First-principles data

[DFT-r2SCAN] Ge_3≡Ge• plus F near the Ge(001) interface with nitrided GeO2, depth in Ge = 0.9 Å, relative to interface 2 (remark: one site in one model; a metastable level in HSE06; a lower structure may be missing; the defect moves or rebonds away from this site; the same calculation in HSE06 missed its lab check): (-1/-2) charge transition level above the Ge VBM = 0.25 eV
[DFT-HSE06] V_O–2F complex near the HfO2/Ge(001) interface, 0.4 Å from the upper (001) face of Ge, interface 1, into amorphous HfO2 (remark: one site in one model; one charge is only metastable; includes a wider rearrangement of the stack; this method missed its lab check): (0/-1) charge transition level above the Ge VBM = 1.12 eV, (0/-2) charge transition level above the Ge VBM = 0.87 eV